First-principles data

bixbyite In2O3 (Ia-3), C on O's site, charge +4, C relaxed off the site, like an interstitial beside a vacancy by HSE (remark: rough, as an atom is too loosely held to be harmonic) => on-site IFC of C (softest axis) 8.7 eV/Å², intermediate principal on-site spring constant k<sub>mid</sub> of carbon 50.5 eV/Å², on-site spring constant k<sub>max</sub> of carbon in the direction of greatest stiffness 60.9 eV/Å²
clean Ru(0001) surface, reaction HfCp(NMe2)3 → Hf(C5H5)(NMe2)2* + NMe2* (HfCp(NMe2)3 = (cyclopentadienyl)tris(dimethylamido)hafnium) at a full inhibitor layer of 1-hexyne (bound by BuCCH → C6H9* + ½ H2; 6.3 per nm²), 10 Pa gas pressure, 1.57 nm² cell by transition-state theory on r2SCAN+rVV10 (remark: not checked against measurements; a surface atom is drawn up, over an unknown barrier; from a constrained structure, not a true saddle; with estimated vibrations) => log10(A / s⁻¹) for the reaction from the adsorbed state at 250 °C 8.4, lg(k/s⁻¹) for the reaction starting from the adsorbed state, 250 °C -84.3
reaction Al(N(CH3)2)* + H* → Al* + HN(CH3)2* on Al-terminated RuAl(100) by rev-vdW-DF2 (remark: this method puts whole depositions too far uphill) => reaction energy E<sub>rxn</sub>, non-interacting separate adsorbates 0.54 eV
detachment of HN(CH<sub>3</sub>)<sub>2</sub> from the Mo center of Mo(HN(CH<sub>3</sub>)<sub>2</sub>)(NH)* yielding Mo(NH)* and HN(CH<sub>3</sub>)<sub>2</sub>* on the Mo/N termination of β-Mo<sub>2</sub>N(001) by optB88-vdW//rev-vdW-DF2 (remark: the same calculation in rev-vdW-DF2 missed its lab check) => reaction barrier measured from the adsorbed reactant 1.20 eV
clean Cu<sub>2</sub>O(111) surface, ordered monolayer of the thiol C12H23F3S (R-SH → RS* + H*, R = 12,12,12-trifluorododecyl, H* on a surface anion), molecules packed at 3.23 per nm², 1 to a cell by rev-vdW-DF2 (remark: a non-stoichiometric surface may be more stable; includes a rearrangement of the surface) => number of gauche defects in the tails 0 per cell, mean number of adsorbate–substrate bonds 2 per molecule, avg. bond length, adsorbate S to substrate Cu 2.17 Å
MgO:Be (rock salt, 2 Be_Mg in 16 f.u.), one quasi-random cell, (001) film clamped to the lattice of VN, space group P1, pseudocubic axes a ≤ b by GGA-PBEsol (remark: the same calculation in PBEsol on the r2SCAN+rVV10 structure missed its lab check) => electronic dielectric constant along a 3.15, high-frequency dielectric constant along b 3.18, high-frequency dielectric constant along c 3.23
interfacial Si at coincident Mo(001)/TiN(001), Mo replaced by a solute atom 1.8 Å from the interface, coverage one solute per 0.79 nm², 8 and 9 surface cells matched, relative rotation 45°, TiN strained -0.7% and -0.7% by r²SCAN (remark: not checked against measurements; an idealized interface, with no sites tried inside the TiN) => segregation energy relative to a substitutional site in bulk Mo (negative = favorable segregation) -1.86 eV
gaseous Rh(C4H6)⁺, cation of: (butadiene)rhodium by ωB97M-V//ωB97X-D3(BJ) => spin multiplicity of the lowest electronic state 1
monoclinic hafnium(IV) oxide (P2<sub>1</sub>/c), tin–vacancy complex (Sn<sub>Hf</sub>–V<sub>O</sub>), charge +1, spin 1/2, on the O site with 3 Hf at a mean 2.08 Å, about C1 symmetry, nucleus: Sn with 6 O at 2.07 to 2.33 Å, part of the defect and with the most spin by r2SCAN on HSE06 geometries (remark: this charge is never the stable one) => N↑ − N↓ in the atom's Voronoi cell 0.397 electrons
(110) face of copper with one nickel atom incorporated substitutionally in its first atomic layer by rev-vdW-DF2 => vertical position of Ni above the clean surface's outermost atoms -0.07 Å, off-site displacement of Ni 0.07 Å, shortest Ni–Cu distance 2.40 Å, partial charge on Ni from Bader analysis -0.08 e, Δr<sub>max</sub> (host atoms) 0.03 Å
carbon-doped oxide (SiCOH) with one CH3 for every three Si (amorphous Si<sub>30</sub>C<sub>10</sub>O<sub>55</sub>H<sub>30</sub> model), reaction Si-O + HCl → Si-Cl + H-O of one molecule with one Si-O bond, at one 1.63 Å bond selected for a low product energy, attacked Si coordinated by 3 O and 1 C, leaving O by 2 Si, Si–O–Si angle 151° by r2SCAN+rVV10 (remark: the glass is a bond-switching model; rough, as the saddle's unstable mode wasn't resolved) => ZPE correction to the barrier measured from the separated reactants (free gas and empty glass) 0.10 eV
aq. reaction producing AsH<sub>3</sub> + InCl<sub>3</sub>(H<sub>2</sub>O) from HCl + InCl<sub>2</sub>(AsH<sub>2</sub>)(H<sub>2</sub>O), 1 M undissociated species in pure water, implicit solvent only by PBE0-D3(BJ)/SMD//B3LYP-D4 (remark: checked against only a few measurements) => change in Gibbs energy on reaction at 25 °C -23.3 kJ mol⁻¹
bare TiSi<sub>2</sub> (001) substrate (C54 phase), C atom (bonded to H and 2 C; one of 4 alike) of intact adsorbed CoCp2, θ = 0.64 nm⁻² by PBEsol ΔSCF on r2SCAN+rVV10 geometries (remark: not checked against measurements; the thin slab distorts; the surface is metastable, as it has a lower form; partly dissociated, with a bond stretched by over 18%; a charge-transfer final state, so the main line may lie higher) => C 1s chemical shift from carbon bonded to 4 H in the free CH<sub>4</sub> molecule, vacuum-referenced by adding the adsorbate-free surface's work function -3.20 eV
t-Hf<sub>0.5</sub>Zr<sub>0.5</sub>O<sub>2</sub>:Ca (P42/nmc) with 3.12% Ca on the cation sublattice and 1.56% charge-compensating V_O on the O sublattice, in-plane lattice fixed to the polar phase's (111) plane at +1% biaxial strain, most stable orientation of this phase, one Zr<sub>16</sub>Hf<sub>15</sub>CaO<sub>63</sub> special quasirandom structure by r2SCAN+rVV10 (remark: not checked against measurements) => mean electronic dielectric constant 4.85
moly disilicide (I4/mmm), C11b crystal, shear plane (013), shear direction [100], cell otherwise free to relax by RPBE => Cauchy shear stress τ under 19.7% shear deformation 26.5 GPa, Cauchy shear stress τ under 21% shear deformation 26.2 GPa, Cauchy shear stress τ under 21.9% shear deformation 25.8 GPa, Cauchy shear stress τ under 22.8% shear deformation 24.8 GPa, Cauchy shear stress τ under 24.5% shear deformation 21.3 GPa
bare Rh(111), surface Rh atom (bonded to 9 Rh, and to 2 C of the adsorbate; 0.1 Å above the adsorbate-free surface's top heavy atom; one of 2 alike) beside intact adsorbed aniline, coverage 1.01 per nm² by PBEsol ΔSCF on r2SCAN+rVV10 geometries (remark: its lab check passed, but had no case like this) => Rh 3d5/2 binding energy (referenced to the Fermi level, calibrated to one measured line) 307.14 eV, Rh 3d5/2 core-level shift with respect to the substrate line -0.08 eV
wet-etch step in which aqueous H<sub>3</sub>PO<sub>4</sub> breaks the Si-O bond of the arsenic-doped oxide model Si(OH)<sub>3</sub>-OAs(OH)<sub>2</sub>, 3 added explicit waters, c(etchant) = 1 mol/L, along the associative path by ωB97M-V/SMD//B3LYP-D4 (remark: this method missed its lab check) => ΔG‡ at 25 °C (maximum rise in G from the reactants or any prior minimum) 63.7 kJ mol⁻¹, base-10 logarithm of the per-bond Eyring rate in s⁻¹ at 25 °C and an etchant concentration of 1 mol L⁻¹ 1.6, base-10 logarithm of the second-order rate constant per bond in L/(mol·s) from the Eyring equation at 25 °C and infinite dilution 1.6
crystalline InGaZnO<sub>4</sub> (R3m) at a substitutional Nb doping level of 3.1×10²¹/cm³ (In-site fraction 25%), crystal with Ga and Zn in separate layers, periodic array of neutral dopants, at the undoped r2SCAN lattice, site symmetry 3m, no spin-orbit coupling by LAK on r2SCAN geometries (remark: not checked against measurements; another form is close in energy, and other methods may prefer it; its carriers are neither clearly free nor bound) => host-core-aligned shift of the valence band maximum (VBM) with doping 0.011 eV, VBM spectral weight 98 %, Nb contribution to the valence band maximum 0.1 %, VB edge exchange splitting (minority spin minus majority spin) 0.004 eV
gas-phase reaction Hf(N(CH3)2)4 + cyclo[NHSiH2NHSiH2] → Hf(NHSiH2NHSiH2N(CH3)2)(N(CH3)2)3, second reactant: a molecular model of a silazane ring of two Si; surface modeled: silicon nitride by r2SCAN-D4//ωB97X-D3(BJ) (remark: not checked against measurements; the new group bends back onto the metal, which a surface may not allow; a structure keeps a stray imaginary mode; the bond is only partly broken in the product) => molar reaction enthalpy Δ<sub>r</sub>H at T = 298 K -132.1 kJ mol⁻¹
4H-carborundum (P6<sub>3</sub>mc), hydrogen–nitrogen complex (H<sub>i</sub>–N<sub>i</sub>), spin state with total moment 1 μB for defect charge +1 and 0 μB for defect charge 0 by DD-r2SCAN (remark: such values missed their lab check) => reorganization energy in charge state +1, from the optimized geometry of charge state 0 0.49 eV, dimensionless Huang–Rhys coupling constant S for the defect relaxing in charge state +1 from its charge 0 geometry 5.6, effective phonon energy ħΩ in charge state +1, along the +1/0 configuration coordinate 82 meV, reorganization energy in charge state 0, from the optimized geometry of charge state +1 0.52 eV, dimensionless Huang–Rhys coupling constant S for the defect relaxing in charge state 0 from its charge +1 geometry 5.6, effective phonon energy ħΩ in charge state 0, along the +1/0 configuration coordinate 87 meV
2H-tungsten(IV) selenide, lead substitutional on tungsten by DD-RSH-CAM (remark: a charge may not be stable) => highest thermodynamically stable charge state 1 e
gas-phase reaction Al(tBu)3 + H2O → Al(tBu)2(OH) + isobutane by ωB97M-V//PBE0-D3(BJ) (remark: not checked against measurements; the reactants first form a complex; the barrier from the reactants' complex may be much higher) => Δ‡H (one step, 298 K, from separated reactants) -20.4 kJ mol⁻¹, one-step Gibbs free energy barrier at 298 K and 1 bar relative to the separated reactants 28 kJ mol⁻¹, one-step Gibbs free energy barrier at 500 K and 1 bar relative to the separated reactants 59 kJ mol⁻¹, one-step Gibbs free energy barrier at 700 K and 1 bar relative to the separated reactants 91 kJ mol⁻¹
SiO2 on the polar faces of 4H-SiC (model 4), Si atom (bonded to 4 C at 1.88 to 1.98 Å; 0.7 Å into the 4H-SiC from the interface at the Si face (0001) of 4H-SiC) in a stack by r2SCAN ΔSCF on HSE06 geometries (remark: atoms' shifts narrowly missed their lab check; one small model of the interface; the frozen core made Si's shifts 12% too large in test molecules) => silicon 2p binding energy minus its average over the interior of the 4H-SiC 0.03 eV
gaseous MoO2Cl(OiPr)⁻, doublet, anion of: chloro(isopropoxo)dioxomolybdenum by ωB97X-D3(BJ) => Hirshfeld charge on Mo 0.71 e, Hirshfeld atomic charge of each terminal O bound to the Mo centre -0.48 e, Hirshfeld charge on Cl -0.39 e, net Hirshfeld charge on the OiPr ligand -0.36 e, spin population (Hirshfeld) of the molybdenum atom 0.78, Hirshfeld spin population ρ<sub>spin</sub> of each single-atom O substituent on the central Mo 0.03
HfCl4 adsorbed on α-quartz SiO2(0001) with 9.7 geminal silanols per nm², coverage 0.70 per nm², intact by RPBE-D3//r2SCAN+rVV10 (remark: the same calculation in r2SCAN+rVV10 missed its lab check) => ΔE<sub>ads</sub> (negative means binding) -0.69 eV
a shorted capacitor of wurtzite AlN (0001) between Al(001) electrodes, 8 cation planes thick, fcc Al strained to fit the film, abrupt single-domain model by RPBE on r2SCAN+rVV10 geometries (remark: the same calculation in HSE06 missed its lab check; an electrode reconstructed) => E<sub>C</sub> − E<sub>F</sub> at the interface that the polarisation points away from 1.93 eV, electron injection barrier at the electrode to which the polarization points 1.96 eV, hole Schottky barrier height with polarization pointing away from the interface 2.41 eV, hole Schottky barrier height with polarization pointing toward the interface 2.38 eV
SiCl4 adsorbed on hydroxylated monoclinic ZrO2(-111), with 4.5 bridging OH per nm², coverage 0.75 per nm², intact by HSE06-D3//r2SCAN+rVV10 (remark: not checked against measurements; partly dissociated, with a bond stretched by over 18%; a bond of the surface opens) => ΔE<sub>ads</sub> (negative means binding) -2.68 eV
Ga-Zn-O in the amorphous phase (Ga:Zn at. ratio 5:1), O atom (bonded to 3 Ga at 1.88 to 1.99 Å), defect-free, melt-quenched sample 2 by r2SCAN with semicore states (remark: such values missed their lab check; a learned potential made the glass) => ¹⁷O C_Q 4.81 MHz
Si(100)-(2×1) with two Cl per dimer, one on each dimer atom, reaction Cl* + Si2H6 → H* + SiH2(SiH3)Cl, 10 Pa gas pressure, 1.18 nm² cell by transition-state theory on rev-vdW-DF2//r2SCAN+rVV10 (remark: this method missed its lab check on sticking probabilities; a lower, reacted state exists) => activation energy for reaction out of the adsorbed state from the Arrhenius equation at 250 °C 1.43 eV, lg(k/s⁻¹) for the reaction starting from the adsorbed state, 250 °C -2.7, log10 of the reverse rate constant in s⁻¹ at 250 °C 1.2, log10 of the reactive sticking probability at 250 °C -16.4
the gas-phase ligand exchange SiCl4 + Al(N(CH3)2)3 → SiCl3N(CH3)2 + Al(N(CH3)2)2Cl by transition-state theory with Eckart tunneling on PBE0-D3(BJ)//ωB97X-D3(BJ) (remark: not checked against measurements) => common logarithm of the high-pressure limiting rate coefficient in cm³ molecule⁻¹ s⁻¹ at 100 °C -16.7, common logarithm of the high-pressure limiting rate coefficient in cm³ molecule⁻¹ s⁻¹ at 200 °C -16.4, common logarithm of the high-pressure limiting rate coefficient in cm³ molecule⁻¹ s⁻¹ at 300 °C -16.2, common logarithm of the high-pressure limiting rate coefficient in cm³ molecule⁻¹ s⁻¹ at 400 °C -16.0
Ag (Fm-3m), Bi on Ag's site at the intrinsic stacking fault on (111) by r2SCAN (VASP) => relaxation volume far from the fault 13.0 Å^3
substitutional nitrogen impurity (N_O) in amorphous In-Ga-Zn-O of composition In:Ga:Zn = 2:3:1, O site, d(Ga–O) = 1.84, 1.87 Å and d(In–O) = 2.07 Å in the defect-free cell by HISS (remark: a learned potential made the glass; not checked against measurements, and a related check on crystals missed; one site in one model) => ΔE<sub>rxn</sub> of O vacancy filling (½N<sub>2</sub> reference, charge 0 → -1, E<sub>F</sub> = E<sub>C</sub>, negative when favored) -0.50 eV, ΔE<sub>rxn</sub> of O vacancy filling (½N<sub>2</sub> reference, charge +2 → -1, E<sub>F</sub> = E<sub>C</sub>, negative when favored) -3.03 eV